DFT results

SrGaAlTe₄ (strontium gallium aluminum telluride) in I222, orthorhombic by r2SCAN+rVV10 -> formation energy -0.92 eV per atom
LiMnF₆ (lithium manganese fluoride) in R3̄, rhombohedral by r2SCAN+rVV10 -> formation energy -2.50 eV per atom
Ba₇SnTa₁₆O₄₈ (barium tin tantalum oxide) in P3̄1m, trigonal by r2SCANh -> formation energy -3.20 eV per atom
MoCo23Rh24As24 in Pm by DFT-r2SCAN -> formation energy -0.24 eV per atom
SrCaTiNbO₆ in F4̄3m, cubic by r2SCAN+rVV10 -> formation energy -3.30 eV per atom
permingeatite (Cu₃SbSe₄) by DFT-r2SCAN -> formation energy -0.24 eV per atom; vs measured: formation enthalpy -178.6 kJ/mol (298 K, EMF)
K₂FeC₄O₄ in Fddd, orthorhombic by DFT-r2SCAN -> formation energy -0.97 eV per atom
Hf₂TiN (hafnium titanium nitride) in C222₁, orthorhombic by DFT-r2SCAN -> formation energy -1.03 eV per atom
HfOsSi (hafnium osmium silicide) in Ima2, orthorhombic by DFT-r2SCAN -> formation energy -0.91 eV per atom
ZrSeS in P21/m by r2SCAN+rVV10 -> formation energy -1.68 eV per atom
Ti₄CN in P2₁/c, monoclinic by DFT-r2SCAN -> formation energy -1.11 eV per atom
KNa2CrO4 in I-42m by r2SCAN+U -> formation energy -1.98 eV per atom
HfAl₄C₄ (hafnium aluminum carbide) in P3̄m1, trigonal by DFT (LDA) -> formation energy -0.33 eV per atom
TcSi (technetium silicide) in P2₁3, cubic by DFT-r2SCAN -> formation energy -0.52 eV per atom
Sb₈Te₃ in R3̄m, rhombohedral by r2SCAN+D4 -> formation energy -0.05 eV per atom
cubic perovskite SrTaO₃ by r2SCAN+rVV10 -> formation energy -3.18 eV per atom
Sr₂₄Ti₇SiO₄₀ in I4̄m2, tetragonal by r2SCANh -> formation energy -3.21 eV per atom
Pd-Pt-Zn compound Pd₂Pt₈Zn in C2/m, monoclinic by DFT-r2SCAN -> formation energy -0.16 eV per atom
scandium carbodiimide (Sc₂(CN₂)₃) in R3̄c, rhombohedral by DFT-r2SCAN -> formation energy -0.87 eV per atom
UCoNi in Imma by DFT-r2SCAN -> formation energy -0.14 eV per atom
Sr₄GeN₄ in C2/c, monoclinic by DFT-r2SCAN -> formation energy -0.77 eV per atom
Y4Ge2N in I4/mmm by DFT-r2SCAN -> formation energy -1.15 eV per atom
Na₁₆Pt₇GeH₁₆F₆₄ in C2/m, monoclinic by DFT-r2SCAN -> formation energy -2.17 eV per atom
Fe₅Si₂B in I4/mcm, tetragonal by DFT-PBEsol -> formation energy -0.41 eV per atom
Ta₆SnSb (tantalum tin antimonide) in Pm3̄, cubic by DFT-r2SCAN -> formation energy -0.13 eV per atom
V-Ru-In compound V₂Ru₃In in P3̄m1, trigonal by DFT-r2SCAN -> formation energy -0.23 eV per atom
Mn3Al2Si3O12 in Ia-3d by r2SCAN+U -> formation energy -2.90 eV per atom; vs measured: formation enthalpy -5686.9 kJ/mol (spessartine, 298 K)
Ta2NbC2 in C2/c by DFT-r2SCAN -> formation energy -0.65 eV per atom
Be₂SnSiP₄ in I4̄, tetragonal by DFT-r2SCAN -> formation energy -0.36 eV per atom
cubic double perovskite Ba₂CaMoO₆, spin polarisation off by DFT-r2SCAN -> formation energy -2.95 eV per atom
Ba₃P₂O₆ in R3̄m, rhombohedral, spin polarisation off by DFT-r2SCAN -> formation energy -2.40 eV per atom
Sr-Pd-In compound SrPdIn in Pnma, orthorhombic by DFT-PBEsol -> formation energy -0.66 eV per atom